DFT results

With MS-PBEl, we obtain for the LaAuAs(11-20) surface [P3m1] (6.6 Å film) an E_vac − E_F of 3.4 eV.
With TM, we obtain for the NbIr3(0001) surface [P6_3/mmc] (8.9 Å film) an E_vac − E_F of 5.4 eV.
With r2SCAN+rVV10, we obtain for the Mg4PdAl(100) surface [I422] (13.4 Å film) an E_vac − E_F of 3.6 eV.
Calculations on the Ta4W3Mo4(110) surface [C2/m] (4.4 Å film) with r2SCAN+SOC yield an E_vac − E_F of 4.5 eV.
Calculations on the ordered Hf0.5ZrTi0.5N(010) surface [Amm2] (15.2 Å film) with mBEEF yield an E_vac − E_F of 3.3 eV.
With DFT-HSE06, we obtain for the Mg3TiRh4(10-10) surface [R-3m] (3.8 Å film) an E_vac − E_F of 4.0 eV.
Calculations on the L21 MnRu2Sn(110) surface (8.7 Å film) with r2SCAN+rVV10 (remark: not the ground state) yield an E_vac − E_F of 4.6 eV.
Calculations on the Ag3Te(100) surface [I4/mmm] (10.7 Å film) with EV93 yield an E_vac − E_F of 3.7 eV.